Calculated properties

optB88-vdW//rev-vdW-DF2 gives the reaction Ni(cyclo[CCHCHCHCH])(Cp)* → Ni(Cp)* + cyclo[CCHCHCHCH]* on Al/Ni-terminated NiAl(110) (remark: the same calculation in rev-vdW-DF2 missed its lab check; the saddle has no imaginary mode on a rigid slab) a transition-state energy relative to the adsorbed reactant of 0.37 eV. r2SCAN+rVV10 gives the reaction MoCp2H2 → MoH(C5H5)2* + H* (MoCp2H2 = bis(cyclopentadienyl)dihydridomolybdenum) at a full inhibitor layer of acetylacetone (enol) (bound by Hacac → C5H7O2* + ½ H2; 2.7 per nm²), less one molecule per cell, on bare W(110) (1.48 nm² cell) (remark: an unconfirmed saddle) a Bader partial charge on the reacting W atom in the transition-state structure of 0.32 e, a Bader partial charge on the reacting Mo atom in the transition-state structure of 0.90 e and a Bader partial charge on the reacting H atom in the transition-state structure of -0.42 e. DFT (r2SCAN) gives the 12 non-hydroxyl O atoms (those within 4 Å of the defect) at interstitial H (charge -1; as a hydroxyl; nearest metals Ga at 2.4 Å, In at 2.6 Å, In at 2.7 Å, Ga at 2.7 Å and Ga at 2.9 Å) in amorphous InGaZnO4 of low density (5.53 g/cm³) (remark: not checked against measurements; a learned potential made the glass; metals trap two of the electrons, and in HSE06 such forms are almost never as stable as charge +1; without the cell's charged background, about 0.2 eV higher per unit of positive charge) a mean O 1s binding energy shift in the initial-state approximation, relative to the same atoms without the defect of -0.13 eV. r2SCAN ΔSCF on r2SCAN+rVV10 geometries predicts that an O atom (in C2F3O2; bonded to C, and to Zr of the surface; one of 2 alike) of the adsorbed product of the step OH* + CF3COOH → O2CCF3* + H2O on hydroxylated m-ZrO2(-111) slab with 4.5 bridge-bonded OH per nm² of surface (coverage 0.75 per nm²) (remark: not checked against measurements; the product may have lower forms) has an O 1s core-level shift (CLS) from the line of O bound to C in gas-phase CF3COOH of -2.33 eV, an initial-state term of ΔEB(O 1s) relative to O attached to C in CF3COOH gas of -0.39 eV and an O 1s BE shift due to final-state effects, referenced to O bound to C in CF3COOH vapor of -1.94 eV. DFT (r2SCAN) predicts that P substituting for Si at the (011) twin boundary in C54 TiSi2 (one solute atom per 1.13 nm², with a the shortest axis and c the longest) (remark: not checked against measurements; the fracture surfaces are metastable) has a free-surface minus interface segregation energy per solute atom (Rice-Wang, negative = embrittling), with the solute at its as-cleaved surface site of -0.49 eV, a change in work of separation per unit area (solute left in its as-cleaved position) of -0.07 J/m2 and a ΔE_seg,surf vs substitutional site in bulk TiSi2, as-cleaved solute position, negative if bound of -0.46 eV. r2SCAN+rVV10 predicts that the reaction MoCl5 → MoCl4* + Cl* at a full inhibitor layer of pivalic acid (bound by tBuCOOH → C5H9O2* + ½ H2; 3.9 per nm²) on bare TiN(100) (1.78 nm² cell) (remark: not checked against measurements; an unconfirmed saddle; the reference layer relaxed to a lower form) has an ETS − E(separated reactants) of -0.15 eV and a transition-state energy difference between the inhibited and uninhibited surfaces (inhibited − uninhibited, each at its best site) of 5.48 eV. PBEsol + Boltzmann transport with a constant relaxation time predicts that intermetallic YMg4Cu (Cmmm, No. 65) (r2SCAN structure, axes c < a < b) (remark: the same calculation in r2SCAN missed its lab check on Hall coefficients for a constant mean free path; a component's sign depends on the scattering that is assumed; so anisotropic that a polycrystal's value can lie far from the mean) has an initial slope dρ_H/dB of the ordinary Hall resistivity for B ∥ a at 295 K (negative if electron-like) of 0.176 ×10⁻¹⁰ m³/C, an ordinary low-field Hall coefficient RH for B ∥ b at 295 K (negative for electrons) of 0.404 ×10⁻¹⁰ m³/C, a 295 K low-field ordinary Hall coefficient (B along c, electrons negative, holes positive) of -1.67 ×10⁻¹⁰ m³/C and an orientationally averaged weak-field ordinary Hall coefficient at 295 K of -0.363 ×10⁻¹⁰ m³/C. a collision-limit estimate on CCSD(T)//PBE0-D3(BJ) gives the gas-phase reaction PH2(iBu) → PH2 + iBu (remark: not checked against measurements) an upper bound on log10(k∞/s⁻¹) at 200 °C of -12.8, an upper bound on log10(k∞/s⁻¹) at 300 °C of -7.3 and an upper bound on log10(k∞/s⁻¹) at 400 °C of -3.3. rev-vdW-DF2 on r2SCAN+rVV10 geometries gives the reaction Si-CH3 + H2 → Si-H + CH4 of one molecule with one Si-CH3 bond in a-SiCN:H with 39 at.% H (modeled as Si36N22C28H54) (at one 1.86 Å bond picked for a low transition state, with the attacked Si bonded to 3 N and 1 C, and the leaving C to 3 H and 1 Si at angles of 109°, 112° and 113° to the bond) (remark: the same calculation in r2SCAN+rVV10 missed its lab check on reaction energies; the glass is a bond-switching model) a ΔEr (free gas + empty glass → reacted glass + free gaseous byproduct, < 0 if favorable) of -0.06 eV. r2SCAN+rVV10 gives the reaction AlMe2(OiPr) → AlMe(OiPr)* + Me* (dissociative adsorption) on bare β-Si3N4(0001) (1.50 nm² cell) a zero-point vibrational energy (ZPVE) correction to the adsorption energy of the reactant before it reacts of 0.09 eV and a ZPE contribution to the overall reaction energy, from the separated reactants to the product of 0.10 eV. DFT (r2SCAN) predicts that vacancy-mediated titanium diffusion on the yttrium sublattice in cubic O3Y2 (path: the lowest for long-range travel, charge -2) (remark: a rival form or path lies close; not checked against measurements) has a migration barrier at a hydrostatic volumetric strain of -1.5% of 2.815 eV, a migration barrier at a hydrostatic volumetric strain of +1.5% of 2.677 eV, a minimum hopping barrier among orientations at ε_biaxial = -2% in the (001) plane of 2.615 eV, a minimum hopping barrier among orientations at ε_biaxial = +2% in the (001) plane of 2.375 eV, a lowest migration barrier over all orientations with uniaxial stress along [110] giving -1% strain of 2.756 eV and a lowest migration barrier over all orientations with uniaxial stress along [110] giving +1% strain of 2.643 eV. DFT (r2SCAN) predicts that an O atom (bonded to 4 In; 3.93 Å from the defect) at interstitial H (charge -1; as H on metal; nearest metals In at 1.8 Å, In at 1.9 Å, In at 3.2 Å, In at 3.3 Å and In at 3.4 Å) in In2O3 in the amorphous phase (remark: not checked against measurements; a learned potential made the glass; usually not the lowest form at this charge; includes a lasting rearrangement of the glass; without the cell's charged background, about 0.2 eV higher per unit of positive charge; with the core hole its sign may differ) has a ΔEB(O 1s, initial state) with respect to the pristine-film O average of -0.04 eV and an initial-state O 1s core-level binding energy shift relative to the same atom in the defect-free structure of 0.28 eV. scalar-relativistic r2SCAN gives an isolated neutral Cl–Zn atom pair (lowest electronic state found) a highest occupied one-electron energy level at an internuclear separation of 1.1 Å of -4.15 eV, a highest occupied one-electron energy level at an internuclear separation of 1.2 Å of -4.40 eV, a highest occupied one-electron energy level at an internuclear separation of 1.3 Å of -4.62 eV, a highest occupied one-electron energy level at an internuclear separation of 1.4 Å of -4.81 eV, a highest occupied one-electron energy level at an internuclear separation of 1.5 Å of -4.98 eV and a highest occupied one-electron energy level at an internuclear separation of 1.6 Å of -5.15 eV. DFT (LDA) gives tetragonal (P42/nmc) Hf0.5Zr0.5O2 with La on 6.25% of the cation sites and compensating vacancies on 1.56% of the O sites (clamped to the polar phase's (111) plane at -3% biaxial strain, in its own lowest orientation, one quasi-random Hf15Zr15La2O63 cell) (remark: not checked against measurements; the tetragonal cell is distorted, and is tetragonal only on average) an ε∞ (mean) of 5.14. BEEF-vdW on rev-vdW-DF2 geometries gives an ordered monolayer of the sulfonic acid C6H6O3S (R-SO3H → RSO3* + H*, R = phenyl, H* on a surface anion) on pristine α-Al2O3(0001) (2.56 molecules per nm², 1 per cell) (remark: not checked against measurements) a reaction energy per molecule relative to the uncoated surface and gas-phase molecules (negative = favorable) of -2.73 eV. DFT (LDA) predicts that wurtzite AlN with Zn on 8.33% of the cation sites and Si on 8.33% of the cation sites ((0001) film at -1% biaxial strain, one quasi-random Al40Zn4Si4N48 cell) (remark: the same calculation in HSE06 missed its lab check) has a computed band gap (counting any defect levels) of 3.54 eV.